TiSiC2 (P3m1, No. 156) was studied in GGA-PBE, where its elastic Debye temperature equals 707.3 K.
Within GGA-PBEsol, CoAg (P-6m2, No. 187) is found to have a net moment of 0.9 μB/atom.